Calculated properties

## orthorhombic Al2(B3O7)(OH) (Pnma), (100)-oriented surface, terminated by H (out of O3H) over O, 2 Al, 2 O, 3 O (out of O3H) and 2 O, from the bulk band edges
HSE06 results
ionization potential (IP): 8.18 eV

## monoclinic C8H8BF2LiN2O4 (110) (P21/m), terminated by H (out of COH) over 2 H (out of COH3), N (out of NF), C, F, C, CH (out of CH2), CH2, C, BO (out of BOF) and C, from the bulk band edges
HSE06 results
ionization potential (IP): 8.45 eV

## tetragonal GaCrTaO6 (110) (P42nm), terminated by 3 O over Ga2Cr2Ta2O6, from the bulk band edges
HSE06 results
ionization potential (IP): 7.87 eV

## monoclinic Cs3U2O6(PO4) (C2/c), (100)-oriented surface, terminated by O over O, O and CsUP, from the bulk band edges
HSE06 results
ionization potential (IP): 6.82 eV

## tetragonal BeCdSi2P4 (110) (I-4), terminated by P over BeSi, from the bulk band edges
r²SCAN results
ionization potential (IP): 5.85 eV

## Cs2KCoF6 (Immm), (001) surface, ending in half a plane of Cs over F, from the bulk band edges
HSE06 results
ionization potential (IP): 6.86 eV

## orthorhombic Gd3RuO7 (101) (Cmcm), terminated by half a layer of O over O and O, from the bulk band edges
HSE06 results
ionization potential (IP): 6.92 eV

## bunsenite (NiO), (210)-oriented surface, terminated by NiO over NiO, from the bulk band edges
HSE06 results
ionization potential (IP): 5.98 eV
experiment: NiO (Fm-3m): ionisation energy 5.4 eV

## Cu2BeSnSe4 (I-4), (102) surface, ending in Se over Cu2BeSnSe, from the bulk band edges
r²SCAN results
ionization potential (IP): 5.45 eV

## double perovskite Sr2InTaO6 (010), terminated by O over O and SrO, from the bulk band edges
HSE06 results
ionization potential (IP): 7.59 eV

## cubic MgZn3Se4 (110) (P-43m), terminated by Zn2Se2 over MgZnSe2, from the bulk band edges
HSE06 results
ionization potential (IP): 6.59 eV

## rhombohedral TlLuSe2 (10-14) (R-3m), terminated by Se over TlLu, from the bulk band edges
r²SCAN+rVV10 results
ionization potential (IP): 4.16 eV

## 6H-perovskite Ba3CaSb2O9 (100), terminated by half a layer of O over half a layer of O and O, from the bulk band edges
r²SCAN results
ionization potential (IP): 6.22 eV

## Na3La2(BO3)3 (Amm2), (010) surface, ending in LaB over O, from the bulk band edges
HSE06 results
ionization potential (IP): 4.77 eV

## orthorhombic BaMgTe2O7 (010) (Ama2), terminated by Ba over 2 O, from the bulk band edges
HSE06 results
ionization potential (IP): 6.07 eV

## hexagonal Gd3ZnAlS7 (10-10) (P63), terminated by half a layer of Zn over S, from the bulk band edges
r²SCAN results
ionization potential (IP): 6.09 eV

## cubic MgCd3Te4 (210) (P-43m), terminated by half a layer of Cd over half a layer of Te, Mg (out of MgCd) and 2 Te, from the bulk band edges
HSE06 results
ionization potential (IP): 5.65 eV

## tetragonal Hf2Pt2InSb (101) (I-42d), terminated by HfSb over Pt, from the bulk band edges
HSE06 results
ionization potential (IP): 4.36 eV

## zuktamrurite (FeP2), (110)-oriented surface, terminated by P over P and 2 Fe, from the bulk band edges
r²SCAN results
ionization potential (IP): 5.61 eV

## triclinic CuCr2O6 (010) (P-1), terminated by half a layer of Cu over O, from the bulk band edges
HSE06 results
ionization potential (IP): 7.24 eV

## monoclinic MgSn2F6 (011) (P21/c), terminated by F over Sn, from the bulk band edges
r²SCAN results
ionization potential (IP): 7.35 eV

## monoclinic Ca2B6O11 (001) (P21/c), terminated by BO (out of BO2) over B, O (out of BO2), O, BO, BO, CaO2, 2 O, BO, Ca, BO, BO, Ca, BO, 2 O, CaO2, BO, BO, O and BO2, from the bulk band edges
r²SCAN results
ionization potential (IP): 7.78 eV

## monoclinic Gd2W4O15 (001) (P21/c), terminated by O over Gd and O, from the bulk band edges
r²SCAN results
ionization potential (IP): 6.29 eV

## hexagonal perovskite Ba5Nb4O15 (01-11), terminated by O over Ba, from the bulk band edges
HSE06 results
ionization potential (IP): 4.50 eV

## rhombohedral Sr6CaSn(BO3)6 (10-11) (R-3), terminated by Sr over 2 O, from the bulk band edges
HSE06 results
ionization potential (IP): 5.74 eV

## hexagonal Eu(ClO4)3 (11-20) (P63/m), terminated by O over 2 O, half a layer of Cl2O2, 2 O, Cl, 2 O and Cl, from the bulk band edges
r²SCAN results
ionization potential (IP): 8.90 eV

## orthorhombic Ca2SnSe3 (103) (Immm), terminated by Ca2SnSe3 over Ca2SnSe3, from the bulk band edges
r²SCAN+rVV10 results
ionization potential (IP): 3.96 eV

## rhombohedral ZnCoF6 (10-11) (R-3), terminated by half a layer of Zn over F, from the bulk band edges
r²SCAN+U results
ionization potential (IP): 10.32 eV

## orthorhombic La2Ti2O7 (010) (Cmc21), terminated by O over LaO, from the bulk band edges
HSE06 results
ionization potential (IP): 7.47 eV

## cubic Cd7ZnTe8 (110) (F-43m), terminated by Te over Cd4Te2, from the bulk band edges
HSE06 results
ionization potential (IP): 5.72 eV

## monoclinic C4H8K2N4NiO10 (001) (P21/c), terminated by H (out of H2ON) over HO, half a layer of O, half a layer of O, N, K, HON (out of H2ON) and C, from the bulk band edges
HSE06 results
ionization potential (IP): 5.95 eV

## C10H18Cu2N4O10 (P-1), (01-1) surface, ending in H (out of H2O2) over O (out of NHO), H, half a plane of H, H, N, NH (out of NHO), Cu, HO2 (out of H2O2) and H, from the bulk band edges
HSE06 results
ionization potential (IP): 6.21 eV